the Si-N scission intermediate (SiCN model cluster: Si(CH₃)(OH)₂-NHSiH₃, etching species: HF₂⁻, solvent: water) (3 further explicit waters, etchant at 1 mol/L, associative path; at this point: adduct) was studied in B3LYP-D4/C-PCM, where its Si-N bond distance (bond to the leaving group) equals 2.182 angstrom, its new Si–F bond length equals 1.702 angstrom and its angle θ between the newly formed bond and the bond to the leaving group (LG) equals 175 °.

Within scalar-relativistic MP2, an isolated Cl⁰–Sr⁰ atom pair (lowest electronic state found, relative to the separate atoms) (remark: not checked against measurements) is found to have an interaction energy at a separation of 1.3 Å of 40.92 eV, an interaction energy at a separation of 1.4 Å of 28.23 eV, an interaction energy at a separation of 1.5 Å of 18.82 eV, an interaction energy at a separation of 1.6 Å of 11.94 eV, an interaction energy at a separation of 1.8 Å of 3.327 eV and an interaction energy at a separation of 2 Å of -1.129 eV.

Within PBE0-D3(BJ)//ωB97X-D3(BJ), gaseous W(C6H6)⁻ (doublet, anion of: (benzene)tungsten) (remark: a ground state's spin is unsure) is found to have an Eel(quartet) − Eel(doublet) of 0.14 eV.

atomic Cl adsorbed on Ge(111), with one H on each top Ge atom (coverage 0.80 per nm², reacted: HCl (with H from the surface, unbound)) was studied in r²SCAN+rVV10 (remark: not checked against measurements; other products may be lower), where its reactive adsorption energy from the gas (negative if exothermic) equals -1.62 eV.

A C atom (bonded to 3 H and C; one of 2 alike) of intact adsorbed acetylacetone (enol) on bare monoclinic ZrO2(-111) (coverage 0.75 per nm²) was studied in r²SCAN+rVV10 (remark: at best metastable, as a reacted form is lower), where its interatomic distance between bonded C and H atoms equals 1.09 angstrom, its C–C bond length equals 1.50 angstrom and its vertical distance above the highest heavy atom of the adsorbate-free surface equals 2.4 angstrom.

LuAu₃ (Pmmn) (r2SCAN structure, axes a < c < b) was studied in HSE06, where its mean Fermi velocity vF equals 9.58 ×10⁵ m/s.

Within B3LYP-D4/C-PCM, the fourth transition state in the aqueous cleavage of the Si-N bond of SiF3-NH2 (a cluster model of silicon nitride) by OH⁻ (3 further explicit waters, etchant at 1 mol/L, associative path; at this point: H transfer) is found to have a Si-N bond distance (bond to the leaving group) of 1.972 angstrom and an absolute value of the imaginary frequency of 739 1/cm.

the elementary step CH₂C* → CH₂* + C* on the Al-terminated (110) surface of γ-phase TiAl was studied in rev-vdW-DF2, where its length of the breaking C-C bond at the TS equals 2.21 angstrom, its rigid-slab imaginary frequency at the first-order saddle point, given as a positive number equals 373 1/cm, its net Bader charge on the adsorbate in the activated complex equals -2.94 e and its E_ZPE(TS) − E_ZPE(IS) equals -0.07 eV.

Within rev-vdW-DF2, an ordered monolayer of the alkene C14H25F3 (Si-H* + R-CH=CH2 → Si-CH2CH2R*, R = 12,12,12-trifluorododecyl) on hydrogen-terminated silicon (111) surface with a single hydrogen atom on every outermost silicon atom (3.13 molecules per nm², 2 per cell) (remark: this kind of calculation missed its lab check) is found to have a height of the monolayer's topmost atom above that of the uncoated surface, excluding hydrogen atoms of 12.7 angstrom.

The reaction BuSH → SBu* + H* (by S-H scission, opening one of the surface's Si-O bonds; BuSH = butanethiol) on α-cristobalite SiO2(101) with 4.9 Cl per nm² (1.63 nm² cell, gas at 10 Pa) was studied in transition-state theory on ωB97M-V//r²SCAN+rVV10 (remark: r2SCAN+rVV10 missed its lab check on sticking probabilities; a lower path may exist; the product can fall back, so it assumes a further step that takes 1 s; with estimated vibrations), where its log10 of the net turnover frequency in s⁻¹ at 150 °C, neglecting competing reactions equals -26.1, its log10 of the net turnover frequency in s⁻¹ at 250 °C, neglecting competing reactions equals -23.8, its log10 of the net turnover frequency in s⁻¹ at 350 °C, neglecting competing reactions equals -22.3 and its log10 of the net turnover frequency in s⁻¹ at 450 °C, neglecting competing reactions equals -21.2.

Within r²SCAN+rVV10, a full inhibitor layer of butanethiol (bound by BuSH + OH* → C4H9S* + H2O) on a-InGaZnO₄ with a surface OH coverage of 6.9 per nm² (1.16 nm² cell, 5.2 molecules per nm²) (remark: one patch of a glass that a learned potential made; the slab has a lower form) is found to have a diameter of the largest gap after removing the most weakly bound molecule of 1.9 angstrom, a surface coverage θ from the molecules' van der Waals radii of 0.97, a maximum opening diameter of 1.3 angstrom and an average adsorbate height above the surface (to the top atom of each molecule) of 5.5 angstrom.

Within r2SCAN, indium (I4/mmm) (body-centred tetragonal structure, in tension along [001], other stresses relaxed) (remark: in r2SCAN the structure is unstable, or nearly so, even before it's strained) is found to have a true stress at 30% elongation of 4.30 GPa, a true stress at 32.5% elongation of 4.44 GPa, a true stress at 35% elongation of 4.52 GPa, a true stress at 37.5% elongation of 4.56 GPa, a true stress at 40% elongation of 4.57 GPa and a true stress at 42.5% elongation of 4.56 GPa.

Zn on Si's site in β-Si3N4 (P63/m) was studied in G₀W₀@r²SCAN + r²SCAN relaxation energies (remark: the host's gap may be too narrow; not converged with the cell's size; not checked against measurements), where its ε(-/2-) − Ev equals 1.71 eV.

A free-standing (101̄0) slab, 0.47 nm thick, of ruthenium metal (P6₃/mmc) (4 atomic layers, both faces Ru-terminated and cut 0.78 Å above the next layer) was studied in RPBE on rescaled r²SCAN geometries, where its Fermi-level DOS per atom equals 1.51 states/(eV atom).

one Al atom on free-standing monolayer 1T-PtS2 with one S vacancy in the upper face (where it lands from below) was studied in r²SCAN+rVV10 (remark: this method missed its lab check), where its out-of-plane position relative to the sheet center plane equals -2.32 angstrom.

Within PBE0-D3(BJ) on r²SCAN+rVV10 geometries, the reaction Si-O + HF → Si-F + H-O of one molecule with one Si-O bond in non-crystalline Hf₂Si₂O₅N₂ (at one 1.68 Å bond picked as typical, with the attacked Si bonded to 2 O and 2 N, and the leaving O to 1 Si and 2 Hf at angles of 92° and 127° to the bond) (remark: barely checked against measurements; a learned potential made the glass; other bonds change too; probably about 0.2 eV too low, to judge by coupled cluster on molecules; the search is unsure in glasses with a metal; the highest of 2 saddles; the attacked bond doesn't fully break; a higher saddle may lie on the way) is found to have a TS energy (relative to the isolated molecule and bare glass) of 0.96 eV and a barrier to reaction from the molecule's energetically most favourable state beside the bond of 1.28 eV.

the second transition state in the aqueous cleavage of the Hf-O bond of HfF3-OSi(OH)3 (a cluster model of a silicate of Hf) by H3PO4 (3 further explicit waters, etchant at 1 mol/L, a path on which the metal first binds the new group; at this point: H transfer) was studied in B3LYP-D4/C-PCM, where its Hf-O bond distance (bond to the leaving group) equals 2.026 angstrom and its absolute value of the imaginary frequency equals 598 1/cm.

the tetragonal polymorph of ZrO₂ (P42/nmc) with germanium replacing 6.25% of the host cations (clamped to the polar phase's (001) plane at +3% biaxial strain, in its own lowest orientation, one quasi-random Zr30Ge2O64 cell) was studied in r²SCAN+rVV10 (remark: the tetragonal cell is distorted, and is tetragonal only on average), where its volume per cation equals 35.51 Å^3 and its average biaxial film stress σf (compressive negative) equals 4.1 GPa.

Within transition-state theory on rev-vdW-DF2//r²SCAN+rVV10, HfI4 adsorbed on a full inhibitor layer of bis(dimethylamino)dimethylsilane (bound by SiMe2(NMe2)2 → SiC4H12N* + C2H6N*; 1.3 per nm²), less one molecule per cell, on bare W(110) slab (1.48 nm² cell, gas at 10 Pa) (remark: not checked against measurements; with estimated vibrations) is found to have a log10 of the fractional coverage of physisorbed or chemisorbed intact molecules in equilibrium with the gas at 250 °C, not counting reactions of 0.0.

Within r2SCAN, a Ga dangling bond back-bonded to three As atoms near the HfO₂/GaAs(110) interface (0.9 Å into the GaAs from interface 2, the lower (110) face of GaAs against HfO2) (remark: one site in one model; one charge is only metastable; the same calculation in HSE06 failed its lab check on Si and SiC) is found to have a (0/-1) charge transition level above the VBM of GaAs of 0.90 eV.

the gas-phase DEA channel MoO(OH) + e⁻ → MoO + OH⁻ was studied in r²SCAN-D4//ωB97X-D3(BJ) (remark: not checked against measurements), where its thermochemical threshold at 0 K equals 3.27 eV.

The reaction Cl(g) + H* → HCl(g) (abstraction by a radical) at a surface Si atom at a step's edge on H-terminated Si(001)-(2×1) with nonrebonded SB steps (4.73 nm² cell) was studied in RPBE//r²SCAN+rVV10 (remark: not checked against measurements; an electron probably moves on adsorption; other bonds change too; the surface has already gained unpaired spins), where its ΔE_ads before reaction (negative if bound) equals -1.48 eV.

an isolated Ti⁰–Ru⁰ atom pair (lowest electronic state found, spin-unrestricted) was studied in scalar-relativistic CCSD(T) (remark: unlike r2SCAN's), where its 2M_S at R = 0.3 Å equals 0.00, its 2M_S at R = 0.35 Å equals 0.00, its 2M_S at R = 0.45 Å equals 2 and its 2M_S at R = 0.5 Å equals 2.

Within r²SCAN+rVV10, a C atom (bonded to 3 H and Al) of intact adsorbed AlMe3 on distorted cubic TaN(100) without adsorbates (coverage 0.65 per nm²) (remark: the thin slab distorts; the surface is metastable, as it has a lower form) is found to have an interatomic distance between bonded C and H atoms of 1.10 angstrom, an interatomic distance between bonded C and Al atoms of 1.97 angstrom and a vertical distance above the highest heavy atom of the adsorbate-free surface of 2.5 angstrom.